First-principles data

At the r²SCAN level, Ge1 Li1 (I4mm, no. 107) shows a density of 3.89 g/cm³, an energy above competing phases of 193 meV/atom, a cohesive energy of 2.84 eV/atom and a states at Fermi level of 0.27 per eV per atom. Measurements on Ge1 Li1 (I41/a) find a density of 3.75 g/cm³. According to r²SCAN+rVV10, Bi1 Cl3 (Immm, no. 71) has a calculated band gap of 2.5 eV. At the r²SCAN+D4 level, Br2 Li4 Se1 (R3m, no. 160) shows a density of 2.93 g/cm³ and an energy above competing phases of 42 meV/atom. At the B3LYP level, NaCl-type CuCl shows a formation energy of -0.5 eV/atom. When CuCl (zincblende, F-43m) is measured, the formation enthalpy is -134.7 kJ/mol (298 K). At the r²SCAN level, Dy1 Na1 O6 Ti2 (R3, no. 146) shows a largest coupling of a longitudinal thickness vibration of 31.0 %, a largest longitudinal piezoelectric strain coefficient of 45.5 pC/N, a largest longitudinal piezoelectric stress coefficient of 5.20 C/m², a largest transverse coefficient e31,f of a clamped film of 4.26 C/m², a largest longitudinal piezoelectric voltage coefficient of 78.1 mV m/N and a largest harvesting figure e31,f²/ε of 27.8 GPa. At the r²SCAN level, Au1 Ga1 Zr1 (P-6m2, no. 187) shows a formation energy of -0.7 eV/atom. According to r²SCAN, AcIn3 (Pm-3m) has a volume of 30 Å³/atom. At the GGA-PBEsol level, Te1 Th1 Tl1 (P4/nmm, no. 129) shows a magnetic moment of 0.0 μB/atom. At the r²SCAN+D4 level, LuTeCl (Pmmn) shows a formation energy of -2.0 eV/atom. At the G₀W₀@r²SCAN level, CsGaS2-mC16 shows a calculated excess of the least direct gap over the band gap by G0W0, before the exciton of 0.06 eV. At the r²SCAN+rVV10 level, Br3 Rb1 (Cmcm, no. 63) shows a formation energy of -1.0 eV/atom. In experiments on Br3 Rb1 (Pnma), the formation enthalpy is -100 kcal/mol (298 K). According to r²SCAN, K1 Na2 Tl2 (R-3m, no. 166) has a formation energy of -0.1 eV/atom. According to r²SCAN+rVV10, Cd2 Lu1 Sn1 (P4/mmm, no. 123) has a magnetic moment of 0.0 μB/atom. At the r²SCAN level, Br6 Na2 Pd1 (P-31m, no. 162) shows a field gradient Vzz at Br of 59.77 10²¹ V/m², an asymmetry η of the gradient at Br of 0.17, a quadrupole resonance frequency of ⁷⁹Br of 224.1 MHz and a quadrupole coupling of ⁷⁹Br of 446.1 MHz. According to r²SCAN, Hg1 Zn1 (P2_13, no. 198) has a density of 11.49 g/cm³, a cohesive energy of 0.80 eV/atom and a states at Fermi level of 0.193 per eV per atom. According to GGA-PBEsol, Cu3Au-type TiIr3 has a resistivity at 300 K of a square wire 8 nm wide of 22.7 μΩ cm.